According to SevenNet-l3i5+D3(BJ) (machine-learned potential), GaAl3P2Sb2 [Cm] (remark: without LO-TO splitting) has a maximum zone-center phonon frequency (no LO-TO splitting) of 395 cm-1.

According to MACE-MPA-0 (machine-learned potential), tetragonal Al3CuAg3 [I4mm] (remark: doubtful: it relaxed to a cell whose proportions differ from the given one's by over 8%; without LO-TO splitting) has a maximum zone-center phonon frequency (no LO-TO splitting) of 236 cm-1.

According to EAM (force field), Co5PdNi6 [Cmmm] (remark: without LO-TO splitting) has a maximum zone-center phonon frequency (no LO-TO splitting) of 306 cm-1.

At the PET-MAD-S 1.6 (machine-learned potential) level, tetragonal ZnRh2Nb [I4/mmm] (remark: doubtful: it relaxed to a cell whose proportions differ from the given one's by over 8%; without LO-TO splitting) shows a maximum zone-center phonon frequency (no LO-TO splitting) of 225 cm-1.

At the MACE-MPA-0 (machine-learned potential) level, tetragonal IrRb4O4 [I4/m] (remark: not the ground state; without LO-TO splitting) shows a maximum zone-center phonon frequency (no LO-TO splitting) of 618 cm-1.

At the r2SCAN level, rhombohedral CrVTaC2 [R3m] (remark: without LO-TO splitting) shows a maximum zone-center phonon frequency (no LO-TO splitting) of 665 cm-1.

At the PET-OMat-S (machine-learned potential) level, tetragonal ordered Ta1.5Nb0.5Mo [P4/mmm] (remark: without LO-TO splitting) shows a maximum zone-center phonon frequency (no LO-TO splitting) of 217 cm-1.

According to PBEsol, SrPdAuSn2 [P4/nmm] (remark: without LO-TO splitting) has a maximum zone-center phonon frequency (no LO-TO splitting) of 190 cm-1.

At the PET-OMat-S (machine-learned potential) level, CaAu4Ag2 [I4/mmm] (remark: without LO-TO splitting) shows a maximum zone-center phonon frequency (no LO-TO splitting) of 200 cm-1.

At the PBEsol level, Fr2AsOF5 [I4mm] (remark: without LO-TO splitting) shows a maximum zone-center phonon frequency (no LO-TO splitting) of 840 cm-1.

At the PET-OMat-S (machine-learned potential) level, tetragonal MnK2Cl4Br2 [I4/mmm] (remark: without LO-TO splitting) shows a maximum zone-center phonon frequency (no LO-TO splitting) of 332 cm-1.

At the PET-OMAD-S+D3(BJ) (machine-learned potential) level, trigonal GeGaSbSe [P3m1] (remark: doubtful: it relaxed to a cell whose proportions differ from the given one's by over 8%; without LO-TO splitting) shows a maximum zone-center phonon frequency (no LO-TO splitting) of 297 cm-1.

According to PET-OMat-S (machine-learned potential), CoPd2Ni5 [Immm] (remark: without LO-TO splitting) has a maximum zone-center phonon frequency (no LO-TO splitting) of 279 cm-1.

According to rVV10, Hf2VTe6 [C2/m] (remark: without LO-TO splitting) has a maximum zone-center phonon frequency (no LO-TO splitting) of 208 cm-1.

At the PBEsol level, tetragonal Cu3Ba2Se2O2 [I4/mmm] (remark: without LO-TO splitting) shows a maximum zone-center phonon frequency (no LO-TO splitting) of 426 cm-1.

According to PET-MAD-S 1.6+D3(BJ) (machine-learned potential), tetragonal Sc4YN5 [I4/m] (remark: without LO-TO splitting) has a maximum zone-center phonon frequency (no LO-TO splitting) of 575 cm-1.

At the PBEsol level, cubic Zn2Ni6N [Fm-3m] (remark: without LO-TO splitting) shows a maximum zone-center phonon frequency (no LO-TO splitting) of 636 cm-1.

According to PBEsol, orthorhombic ZnHg2S3 [Cmc21] (remark: without LO-TO splitting) has a maximum zone-center phonon frequency (no LO-TO splitting) of 312 cm-1.

At the PBEsol level, Ga3NAsSb [Cm] (remark: without LO-TO splitting) shows a maximum zone-center phonon frequency (no LO-TO splitting) of 568 cm-1.

At the MACE-MPA-0 (machine-learned potential) level, Ba3Cu2O6 [I4/mmm] (remark: without LO-TO splitting) shows a maximum zone-center phonon frequency (no LO-TO splitting) of 374 cm-1.

According to PBEsol, orthorhombic Ga2Sr2BaSi2 [Immm] (remark: without LO-TO splitting) has a maximum zone-center phonon frequency (no LO-TO splitting) of 290 cm-1.

At the PET-MAD-S 1.6 (machine-learned potential) level, Sc2Ru3Al [Cmmm] (remark: without LO-TO splitting) shows a maximum zone-center phonon frequency (no LO-TO splitting) of 310 cm-1.

According to PBEsol, monoclinic Mo2Ta6Hf [C2/m] (remark: without LO-TO splitting) has a maximum zone-center phonon frequency (no LO-TO splitting) of 199 cm-1.

According to MACE-MPA-0 (machine-learned potential), orthorhombic PtMo2Ti3 [Cmmm] (remark: without LO-TO splitting) has a maximum zone-center phonon frequency (no LO-TO splitting) of 258 cm-1.